DFT results

According to PBEsol, Cd<sub>4</sub>P<sub>6</sub>ICl (space group C2, No. 5) has a ΔH<sub>f</sub> of -0.3 eV per atom.

According to r2SCAN, the (110) surface of LuAuSn (space group F-43m) (4.7 Å film) has an E<sub>vac</sub> − E<sub>CBM</sub> of 3.6 eV.

According to PBEsol, ordered Cs<sub>1.5</sub>Rb<sub>0.5</sub>Se<sub>3</sub> (space group Cm, No. 8) has a directional harmonic mean hole mass ⟨1/m<sub>h</sub>*⟩⁻¹ of 1.485 m0 and a ΔE<sub>mix</sub> vs. Cmc21 Rb<sub>2</sub>Se<sub>3</sub> and Cmc21 Cs<sub>2</sub>Se<sub>3</sub> of 5.255 meV per atom.

At the r2SCAN level, the (100) RuCuAl<sub>4</sub> surface (space group I422, No. 97) (film 11.9 angstroms in thickness) shows a work function φ of 4.3 eV.

At the PW91 level, the neutral sulfur vacancy in Zn₃SSeTe (space group P3m1) (+0.75% biaxial epitaxial strain on (0001) (ordered-phase indexing), 24-atom simulation cell) shows a theoretical maximum gap around the Fermi energy of 0.688 eV and a theoretical HOMO-LUMO gap of 0.688 eV.

According to r2SCAN, a slab cut parallel to the (11-20) plane of Y<sub>2</sub>ScAlO<sub>6</sub> (thickness t ≈ 8 Å) has a theoretical smallest direct gap of 4.295 eV.

At the PBEsol level, the (010) PdSeS surface (space group P2<sub>1</sub>/c, No. 14) (film 5.8 angstroms in thickness) shows an E<sub>vac</sub> − E<sub>CBM</sub> of 4.7 eV.

At the PBEsol level, a neutral aluminum-on-phosphorus antisite defect (AlP) (next to 1 Al and 3 Ga) in Ga<sub>5</sub>AlP<sub>2</sub>As<sub>4</sub> (space group Pm, No. 6) (vs. pure elements, 24 atoms/cell) shows an E<sub>form</sub> of 2.8 eV.